Computed values

Crystal & Space group & Case & Theory & Remark & Result \\
\hline
amorphous In-Ga-Zn-O (In:Ga:Zn = 1:1:2) & - & Zn atom (bonded to 4 O and 1 H; to 4 O without the defect; 1.59 Å from the defect) at an O vacancy holding one H (charge +1; as H on metal; the missing O was bonded to 1 In, 1 Ga and 2 Zn; nearest metals Zn at 1.6 Å, In at 2.0 Å, Ga at 2.5 Å, Zn at 3.1 Å and Zn at 3.3 Å) & DFT-r2SCAN & not checked against measurements; a learned potential made the glass; includes a lasting rearrangement of the glass; without the cell's charged background, about 0.2 eV higher per unit of positive charge; with the core hole its sign may differ & initial-state Zn 1s core-level binding energy shift relative to the Zn average in the defect-free film 0.12 eV; change in the atom's initial-state Zn 1s binding energy on introducing the defect 0.32 eV \\
Σ25 (534)[11-2] symmetric tilt grain boundary in CsCl-type RuAl & - & - & LDA + Landauer transport & the same calculation in r2SCAN missed its lab check on pure metals' clean boundaries; its magnetic state is unsure & specific resistance 1.08 fΩ m²; mean electron reflection probability 59.8 %; area-normalised Landauer conductance, G/A 0.5553 ×10¹⁵ S/m² \\
elementary step CH$_{2}$CH* → CH$_{2}$* + CH* on CoSi(100) with mixed Co/Si termination & - & - & harmonic transition-state theory on r2SCAN+rVV10//rev-vdW-DF2 & the same calculation in rev-vdW-DF2 missed its lab check on barriers; the slab's lower magnetic state isn't used & log10 k$_{f}$(200 °C) in s⁻¹ -3.7; log10 k$_{f}$(300 °C) in s⁻¹ -0.8; log10 k$_{f}$(400 °C) in s⁻¹ 1.3; log10 of the backward rate constant in site⁻¹ s⁻¹ at 300 °C and unit coverages 3.8 \\
Pca21-phase Hf$_{0.5}$Zr$_{0.5}$O$_{2}$ doped with 6.25% Y and 3.12% Ce (cation-site basis) and containing 1.56% compensating O vacancies (O-site basis) & - & fully relaxed (zero stress), one Zr$_{15}$Hf$_{14}$Y$_{2}$CeO$_{63}$ SQS realization, single ferroelectric domain, Voigt axes 1 ∥ long lattice vector and 3 ∥ P counted from fluorite & DFT-HSE06 & not checked against measurements & e$_{33}$ -1.15 C/m²; e$_{31}$ -1.49 C/m²; e$_{32}$ -1.45 C/m²; e$_{15}$ -0.20 C/m²; e$_{24}$ 0.58 C/m² \\
Pt$_{2}$CdZn & P4/mmm & cell and coordinates from the r²SCAN meta-GGA & r2SCAN + spin-orbit coupling + Boltzmann transport with a constant relaxation time & the same calculation in r2SCAN missed its lab check on Hall coefficients for a constant mean free path & ordinary Hall coefficient for B ∥ a and ω$_{cτ}$ ≪ 1 at 295 K (R$_{H}$ < 0 for electrons) 0.052 ×10⁻¹⁰ m³/C; ordinary Hall coefficient R$_{0}$ in the low-field limit (T = 295 K, H ∥ c, negative for electrons) 1.46 ×10⁻¹⁰ m³/C; direction-averaged ordinary low-field Hall coefficient R$_{H}$ at 295 K (negative for electrons) 0.522 ×10⁻¹⁰ m³/C \\
melt-quenched amorphous InGaZnO$_{4}$ (quench rate 270 K/ps) & - & In atom (bonded to 5 O; 3.95 Å from the defect) at an O vacancy holding one H (charge -1; as H on metal; the missing O was bonded to 2 In and 1 Ga; nearest metals In at 1.8 Å, Ga at 2.1 Å, In at 2.4 Å, In at 3.5 Å and Ga at 3.5 Å) & DFT-r2SCAN & such values missed their lab check, which had only other elements; a learned potential made the glass; it may ionize in a larger cell; metals trap two of the electrons, and in HSE06 such forms are almost never as stable as charge +1 & C_Q (e²qQ/h) of ¹¹⁵In 346 MHz; EFG tensor asymmetry 0.18 \\
monoclinic ZrO$_{2}$($\bar{1}$11), hydroxylated (4.5 bridging OH per nm²) & - & reaction [C4H9S]* + HfCl4 → Cl* + [C4H9S]HfCl3 at a full inhibitor layer of butanethiol (bound by BuSH + OH* → C4H9S* + H2O; 3.0 per nm²), less one molecule per cell,, 1.33 nm² periodic slab, gas held at 10 Pa & transition-state theory on optB88-vdW//r2SCAN+rVV10 & not checked against measurements; from a constrained structure, not a true saddle; the products lie above the transition state; the top may be a constrained point on the way into the layer; with estimated vibrations & log k (base 10, k in s⁻¹) for the surface reaction from the adsorbed state at 250 °C -2.0 \\
substitutional Zr on the W site in freestanding 2H-WSe$_{2}$ monolayer & - & - & DFT-HSE06 & such values missed their lab check & (+1/0) charge transition level above the VBM -0.10 eV; (+1/0) charge transition level below the CBM 2.18 eV; vacuum-referenced (+1/0) charge transition level -5.58 eV; (0/-1) charge transition level above the VBM 0.70 eV; (0/-1) charge transition level below the CBM 1.38 eV; vacuum-referenced (0/-1) charge transition level -4.78 eV \\
the 180° domain wall on (10-10) in wurtzite GaN & - & the zigzag inversion boundary IDB*, at -1% biaxial strain across the polar axis & LDA on r2SCAN+rVV10 geometries & not checked against measurements & domain wall energy 370.4 mJ/m²; domain-wall motion barrier per unit wall area 617.0 mJ/m² \\
product complex of the gas-phase protolysis Rh(cod)Cp + N2H4 → Rh(NH2NH)(cod) + CpH & - & singlet; cod: 1,5-cyclooctadiene & PBE0-D3(BJ)//ωB97X-D3(BJ) & not checked against measurements & enthalpy minus the summed enthalpies of the isolated reactants, all at 298 K 82.7 kJ mol⁻¹ \\
an isolated pair of neutral Ge and Kr atoms & - & lowest electronic state found, spin-unrestricted & scalar-relativistic r2SCAN & - & total spin squared ⟨S²⟩ at an interatomic distance of 2 Å 2.01; total spin squared ⟨S²⟩ at an interatomic distance of 2.2 Å 2.01; total spin squared ⟨S²⟩ at an interatomic distance of 2.4 Å 2.01; total spin squared ⟨S²⟩ at an interatomic distance of 2.6 Å 2.01; total spin squared ⟨S²⟩ at an interatomic distance of 2.8 Å 2.01 \\
reaction Mo((CH3)3CN)Cl* → Mo((CH3)3CN)* + Cl* on Mo(110) & - & - & rev-vdW-DF2 & this method puts whole depositions too far uphill; a bond is so stretched that an adsorbate may be little more than its pieces; a ligand is bound by another atom than usual & ΔE of reaction with adsorbates at infinite separation -0.28 eV \\
Si dangling bond back-bonded to two Si and one O near the interface of the HfO$_{2}$/SiO$_{2}$/Si(001) stack & - & 0.6 Å into the Si from interface 1, the upper (001) face of Si against SiO2, total charge 0, reaction: Si-H + H2O → Si-OH + H2 & HSE06 + transition-state theory with a kT/h prefactor & one path at one site in one model; the molecule starts bonded to another atom; not checked against measurements & log10(k$_{forward}$ [s⁻¹]), ZPE included, at 125 °C -29.3; log10(k$_{forward}$ [s⁻¹]), ZPE included, at 400 °C -11.8 \\
lone bismuth adatom on monolayer MoS$_{2}$ & - & - & rev-vdW-DF2 & the same calculation in r2SCAN+rVV10 missed its lab check on metal adatoms & ΔE$_{ads}$ from the free atom (negative = exothermic) -0.416 eV \\
bare TiN(100) & - & reaction CHO2* → H* + CO2 at a full inhibitor layer of HCOOH (bound by HCOOH → CHO2* + ½ H2; 5.6 per nm²), 1.78 nm² cell & r2SCAN+rVV10 & this method missed its lab check on layers' densities and losses; a higher saddle may lie on the way & barrier height 2.19 eV \\
gas-phase dissociation MeCHO → CH3CO + H & - & parent molecule: acetaldehyde & r2SCAN-D4//ωB97X-D3(BJ) & not checked against measurements & BDE(0 K) 3.61 eV \\
the gas-phase ion-pair formation e⁻ + HfCl2(NMe2) → HfCl2⁺ + NMe2⁻ + e⁻ & - & - & ωB97M-V//ωB97X-D3(BJ) & not checked against measurements & minimum energy thermochemically required for the reaction at 0 K 11.14 eV \\
gaseous InH(OMe) & - & name: hydrido(methoxo)indium & ωB97M-V//ωB97X-D3(BJ) & - & indium 5p content of the orbital containing the added electron in the relaxed negative ion 42 %; indium 5s content of the orbital containing the added electron in the relaxed negative ion 30 %; hydrogen 1s content of the orbital containing the added electron in the relaxed negative ion 21 %; √⟨r²⟩ of the excess-electron orbital at the anion's equilibrium structure 2.1 Å \\
MgO & Fm$\bar{3}$m & H$_{i}$-H$_{i}$ pair, charge +1, spin 1/2, about D2h symmetry, nucleus: O with 6 Mg at 2.09 to 2.11 Å, 2.75 Å from the atom with the most spin, mean of 2 alike & PBEsol on HSE06 geometries & this charge is never the stable one & ¹⁷O Fermi contact term -9.82 MHz; ¹⁷O axial hyperfine parameter b with A∥ = a + 2b -1.80 MHz; quadrupolar coupling constant χ of oxygen-17 0.33 MHz; spin density integrated over the atom's Voronoi cell 0.012 electrons \\
Si(111), with one H on each top Si atom, after replacing 7.8 H per nm² by Cl & - & removal of one surface atom as SiCl(g), 1.15 nm² cell & rev-vdW-DF2//r2SCAN+rVV10 & not checked against measurements; an upper bound & E$_{removal}$ (easiest site found, any ligands from the surface) 5.66 eV \\
F at an asymmetric GB (misorientation angle 70°, planes (10 $\bar{6}$ $\bar{4}$ 1)/(8 $\bar{6}$ $\bar{2}$ $\bar{9}$)) in Ru (hcp) & - & minimum-energy arrangement found, solute density 7.94 atoms nm⁻² & DFT-r2SCAN & the solute changed the boundary's structure; a lower structure may exist & shortest F-Ru contact 2.04 Å; average Bader partial charge on solute fluorine atoms -0.66 e; Voronoi volume averaged over the fluorine impurity atoms 12.7 Å³ \\
gaseous IrO2Cl2⁻ & - & anion of: dichlorodioxoiridium & ωB97M-V//ωB97X-D3(BJ) & - & ground-state spin multiplicity (2S + 1) 1 \\
Ir(111)-(2×2)-O (θ = 1/4, fcc sites) & - & C atom (bonded to H and 2 C, and to O of the surface) of intact adsorbed benzene, 0.98 nm⁻² coverage & r2SCAN+rVV10 & a bond of the surface opens & carbon–hydrogen bond length 1.11 Å; carbon–carbon bond length 1.51 Å; adsorbate–surface C–O bond length 1.40 Å; perpendicular height above the outermost heavy atom of the adsorbate-free substrate 1.4 Å \\
amorphous In-Ga-Zn oxide (In:Ga:Zn = 5:1:6) & - & O atom (bonded to 3 In and 1 Ga; 3.59 Å from the defect) at an O vacancy (charge +2; the missing O was bonded to 1 In, 1 Ga and 2 Zn; nearest metals Zn at 2.0 Å, Ga at 2.1 Å, In at 2.3 Å, Zn at 2.8 Å and Zn at 3.0 Å) & LAK on r2SCAN geometries & such values missed their lab check; a learned potential made the glass & nuclear quadrupole coupling constant C_Q of ¹⁷O -2.04 MHz \\
gas-phase dissociative electron attachment e⁻ + WO2(OEt)2 → WO(OEt)2⁻ + O & - & - & PBE0-D3(BJ)//ωB97X-D3(BJ) & not checked against measurements & minimum energy thermochemically required for the reaction at 0 K 6.44 eV \\
OH-terminated amorphous Al$_{2}$O$_{3}$ (7.2 OH nm⁻²) & - & reaction O-[C6H15Si]* + MoO2Cl2 → O-MoOCl2(O[C6H15Si])* at a full inhibitor layer of butyl(dimethylamino)dimethylsilane (bound by SiMe2(nBu)(NMe2) + H* → SiC6H15* + C2H7N; 2.7 per nm²), 1.11 nm² periodic slab model & HSE06-D3(BJ)//r2SCAN+rVV10 & not checked against measurements; a higher saddle may lie on the way; an unconfirmed saddle; one patch of a glass that a learned potential made; the slab has a lower form & TS energy relative to separated reactants 0.65 eV; energy barrier with respect to the adsorbed state 1.21 eV \\
2×1-reconstructed Si$_{0.5}$Ge$_{0.5}$(100) surface, one H per dimer atom & - & etch step (*Ge)2(*SiH)GeH + HF(g) + H2O(g) → (*Ge)2(*SiH)GeF + H2(g) + H2O(g) (HF replacing H, with H2O as the proton's relay), in-plane supercell area: 1.22 nm2 & r2SCAN+rVV10 & one random arrangement of the alloy & ΔE$_{ZPE}$ for the barrier measured from the adsorbed state -0.11 eV; ZPE correction to the transition-state energy (vs. separated reactants) 0.05 eV; zero-point correction to the joint adsorption energy of both molecules before they react 0.17 eV; ZPE correction to the reaction energy (separated reactants → separated products) -0.12 eV \\
gaseous [WI5]2 & - & - & PBE0-D3(BJ) & a ground state's spin is unsure & dipole moment μ 0.00 D; highest occupied molecular orbital eigenvalue, ε$_{HOMO}$ -6.70 eV; calculated HOMO/LUMO gap, ΔE$_{H}$-L 1.88 eV; vibrational zero-point energy 18.2 kJ mol⁻¹; standard molar entropy S°_m(298 K) 760 J/(mol K); harmonic ν̃ of the most intense IR band 189 cm-1 \\
amorphous SrTiO3 & - & reaction Sr-O + H2O → Sr-OH + H-O of one molecule with one Sr-O bond, at one 2.65 Å bond picked as typical, with the attacked Sr bonded to 7 O, and the leaving O to 1 Ti and 3 Sr at angles of 101°, 116° and 125° to the bond & r2SCAN+rVV10 & this method missed its lab check on reaction energies; a learned potential made the glass; other bonds change too; the search is unsure in glasses with a metal & ΔE$_{rxn}$ (vs. free molecule + empty glass, negative = favourable) -0.56 eV \\
bare copper(111) & - & Hf(NO3)4 adsorbed on a full inhibitor layer of aniline (bound by aniline → C6H6N* + ½ H2; 5.4 per nm²), 1.48 nm² periodic slab, gas held at 10 Pa & transition-state theory on r2SCAN+rVV10 & not checked against measurements; with estimated vibrations & lg θ$_{eq}$ for molecular adsorption at 250 °C, with no reactions considered -10.0 \\
bixbyite Y$_{2}$O$_{3}$ & - & S$_{O}$ & r2SCAN with HSE06 band edges & a further charge may be stable & highest stable charge state 6 e; lowest stable defect charge state 0.00 e \\
diamond-cubic Ge & Fd-3m & Au on Ge's site & DFT-r2SCAN & - & distance between Au and its nearest neighbor Ge in the +1 charge state 2.44 Å; off-centre displacement of the Au atom at charge +1 0.13 Å; distance between Au and its nearest neighbor Ge in the 0 charge state 2.42 Å; off-centre displacement of the Au atom at charge 0 0.11 Å \\